Calculated properties

- orthorhombic YRhSi2 (yttrium rhodium silicide) [Cmcm]: r2SCAN absorption cross section per particle volume (C_abs/V) for a small sphere immersed in water, 400 to 700 nm 20 μm²/μm³, absorption cross section per particle volume (C_abs/V) for a small sphere immersed in water, 700 to 1350 nm 7.4 μm²/μm³
- antiperovskite RhMn3N [Pm-3m]: r2SCAN absorption cross section per particle volume (C_abs/V) for a small sphere immersed in water, 400 to 700 nm 14 μm²/μm³, absorption cross section per particle volume (C_abs/V) for a small sphere immersed in water, 700 to 1350 nm 5.3 μm²/μm³
- tetragonal Ti5ZnIn4 intermetallic [P4/mmm]: r2SCAN absorption cross section per particle volume (C_abs/V) for a small sphere immersed in water, 400 to 700 nm 17 μm²/μm³, absorption cross section per particle volume (C_abs/V) for a small sphere immersed in water, 700 to 1350 nm 5.9 μm²/μm³
- trigonal LaAg8Sn3 intermetallic [P3m1]: r2SCAN absorption cross section per particle volume (C_abs/V) for a small sphere immersed in water, 400 to 700 nm 14 μm²/μm³, absorption cross section per particle volume (C_abs/V) for a small sphere immersed in water, 700 to 1350 nm 2.9 μm²/μm³
- hexagonal LaIn3 intermetallic [P63/mmc]: r2SCAN absorption cross section per particle volume (C_abs/V) for a small sphere immersed in water, 400 to 700 nm 17 μm²/μm³, absorption cross section per particle volume (C_abs/V) for a small sphere immersed in water, 700 to 1350 nm 2.8 μm²/μm³
- tetragonal SrCaMg intermetallic [P4/nmm]: r2SCAN absorption cross section per particle volume (C_abs/V) for a small sphere immersed in water, 400 to 700 nm 83 μm²/μm³, absorption cross section per particle volume (C_abs/V) for a small sphere immersed in water, 700 to 1350 nm 5.3 μm²/μm³
- SrPd2P4 [Fddd]: r2SCAN absorption cross section per particle volume (C_abs/V) for a small sphere immersed in water, 400 to 700 nm 16 μm²/μm³, absorption cross section per particle volume (C_abs/V) for a small sphere immersed in water, 700 to 1350 nm 8.5 μm²/μm³
- cubic Sr12Au6In intermetallic [Im-3]: r2SCAN absorption cross section per particle volume (C_abs/V) for a small sphere immersed in water, 400 to 700 nm 37 μm²/μm³, absorption cross section per particle volume (C_abs/V) for a small sphere immersed in water, 700 to 1350 nm 9.2 μm²/μm³
- monoclinic Ca3RuGa3 intermetallic [C2/m]: r2SCAN absorption cross section per particle volume (C_abs/V) for a small sphere immersed in water, 400 to 700 nm 24 μm²/μm³, absorption cross section per particle volume (C_abs/V) for a small sphere immersed in water, 700 to 1350 nm 7.1 μm²/μm³
- tetragonal Y5CuAg4 intermetallic [P4/mmm]: r2SCAN absorption cross section per particle volume (C_abs/V) for a small sphere immersed in water, 400 to 700 nm 33 μm²/μm³, absorption cross section per particle volume (C_abs/V) for a small sphere immersed in water, 700 to 1350 nm 7.2 μm²/μm³
- Pd9CuSn2 [P4/mmm]: r2SCAN absorption cross section per particle volume (C_abs/V) for a small sphere immersed in water, 400 to 700 nm 16 μm²/μm³, absorption cross section per particle volume (C_abs/V) for a small sphere immersed in water, 700 to 1350 nm 3.8 μm²/μm³
- orthorhombic La3Pd4Cu4 intermetallic [Immm]: r2SCAN absorption cross section per particle volume (C_abs/V) for a small sphere immersed in water, 400 to 700 nm 17 μm²/μm³, absorption cross section per particle volume (C_abs/V) for a small sphere immersed in water, 700 to 1350 nm 6.1 μm²/μm³
- monoclinic Zr3CS3 [P21/m]: r2SCAN absorption cross section per particle volume (C_abs/V) for a small sphere immersed in water, 400 to 700 nm 16 μm²/μm³, absorption cross section per particle volume (C_abs/V) for a small sphere immersed in water, 700 to 1350 nm 7.8 μm²/μm³
- orthorhombic BaPd3In intermetallic [Imma]: r2SCAN absorption cross section per particle volume (C_abs/V) for a small sphere immersed in water, 400 to 700 nm 19 μm²/μm³, absorption cross section per particle volume (C_abs/V) for a small sphere immersed in water, 700 to 1350 nm 6.8 μm²/μm³
- CuMn2O6 [P-31m]: r2SCAN+U absorption cross section per particle volume (C_abs/V) for a small sphere immersed in water, 400 to 700 nm 13 μm²/μm³, absorption cross section per particle volume (C_abs/V) for a small sphere immersed in water, 700 to 1350 nm 6.4 μm²/μm³
- La2Cu3InSn4 [P-4m2]: r2SCAN absorption cross section per particle volume (C_abs/V) for a small sphere immersed in water, 400 to 700 nm 13 μm²/μm³, absorption cross section per particle volume (C_abs/V) for a small sphere immersed in water, 700 to 1350 nm 4.7 μm²/μm³
- orthorhombic Sc5TiRu6 intermetallic [Cmmm]: r2SCAN absorption cross section per particle volume (C_abs/V) for a small sphere immersed in water, 400 to 700 nm 12 μm²/μm³, absorption cross section per particle volume (C_abs/V) for a small sphere immersed in water, 700 to 1350 nm 10 μm²/μm³
- Cu4In [I4/m]: r2SCAN absorption cross section per particle volume (C_abs/V) for a small sphere immersed in water, 400 to 700 nm 25 μm²/μm³, absorption cross section per particle volume (C_abs/V) for a small sphere immersed in water, 700 to 1350 nm 0.61 μm²/μm³
- orthorhombic Ta3Ga intermetallic [Cmcm]: r2SCAN absorption cross section per particle volume (C_abs/V) for a small sphere immersed in water, 400 to 700 nm 12 μm²/μm³, absorption cross section per particle volume (C_abs/V) for a small sphere immersed in water, 700 to 1350 nm 3.7 μm²/μm³
- cubic SrPdAg4 intermetallic [F-43m]: r2SCAN absorption cross section per particle volume (C_abs/V) for a small sphere immersed in water, 400 to 700 nm 32 μm²/μm³, absorption cross section per particle volume (C_abs/V) for a small sphere immersed in water, 700 to 1350 nm 3.4 μm²/μm³
- Cu2Zn3 [P-3m1]: r2SCAN absorption cross section per particle volume (C_abs/V) for a small sphere immersed in water, 400 to 700 nm 22 μm²/μm³, absorption cross section per particle volume (C_abs/V) for a small sphere immersed in water, 700 to 1350 nm 2.6 μm²/μm³
- NbNiPt2 [Pmmn]: r2SCAN absorption cross section per particle volume (C_abs/V) for a small sphere immersed in water, 400 to 700 nm 7.6 μm²/μm³, absorption cross section per particle volume (C_abs/V) for a small sphere immersed in water, 700 to 1350 nm 3.2 μm²/μm³
- tetragonal Ga4Sn intermetallic [I4/mmm]: r2SCAN absorption cross section per particle volume (C_abs/V) for a small sphere immersed in water, 400 to 700 nm 4.6 μm²/μm³, absorption cross section per particle volume (C_abs/V) for a small sphere immersed in water, 700 to 1350 nm 1.3 μm²/μm³
- tetragonal ordered Ta0.5Nb0.5Ir3 [P4/mmm]: r2SCAN absorption cross section per particle volume (C_abs/V) for a small sphere immersed in water, 400 to 700 nm 5.5 μm²/μm³, absorption cross section per particle volume (C_abs/V) for a small sphere immersed in water, 700 to 1350 nm 3.2 μm²/μm³